Calculated properties

formula & system & functional & remark & mean ICOHP of the intact back bonds to N before the modification (surface Ga bonded to 1 H of the added atoms) [eV] & mean ICOHP of the intact back bonds to N after the modification (surface Ga bonded to 1 H of the added atoms) [eV] \\
\hline
initially unpassivated GaN(10$\bar{1}$0) with hydrogen adsorbed to an areal density of 8.1 atoms/nm² & 0.99 nm² cell & r2SCAN+rVV10 & from a provisional projection & -6.69 & -5.23 \\